GeO2 [I41/amd], (101)-oriented surface / DFT-r2SCAN / E_vac − E_VBM 8.27 eV
CrTc2O2F7 [C2/c], (100)-oriented surface / r²SCAN+U / E_vac − E_VBM 6.87 eV
SbAsS3 [P21/c], (010)-oriented surface / r²SCAN+rVV10 / E_vac − E_VBM 5.95 eV
Cs12Ag2S5 [I4/mmm], (107)-oriented surface / DFT-r2SCAN / E_vac − E_VBM 1.60 eV
rhombohedral NaN3, (01-12)-oriented surface / DFT-r2SCAN / E_vac − E_VBM 5.55 eV
ZnAlCrO4 [Imma], (001)-oriented surface / r²SCAN+U / E_vac − E_VBM 5.94 eV
Ba2Sb2Te5 [P21], (001)-oriented surface / DFT-r2SCAN / E_vac − E_VBM 5.02 eV
Cs2SrHgBi2 [Pmc21], (010)-oriented surface / DFT-r2SCAN / E_vac − E_VBM 2.08 eV
Ba2MgIrO6 [R-3m], (01-12)-oriented surface / DFT-r2SCAN / E_vac − E_VBM 3.96 eV
Ba2LaF7 [Immm], (031)-oriented surface / DFT-r2SCAN / E_vac − E_VBM 7.71 eV
alpha-V2O5 [Pmmn], (001) surface / r²SCAN+rVV10 / E_vac − E_VBM 9.02 eV
Cs3MnCl5 [I4/mcm], (100)-oriented surface / r²SCAN+U+rVV10 / E_vac − E_VBM 5.90 eV